DFT results

[optB88-vdW] BiFr9Sb2 in Immm, No. 71 (remark: doubtful: it includes the strain energy of another functional's geometry): ΔE_mix vs. Fm-3m Fr3Bi and Fm-3m Fr3Sb = 0.231 meV/atom
[optB88-vdW] Bi2Fr9Sb in Immm, No. 71 (remark: doubtful: it includes the strain energy of another functional's geometry): ΔE_mix vs. Fm-3m Fr3Bi and Fm-3m Fr3Sb = 0.234 meV/atom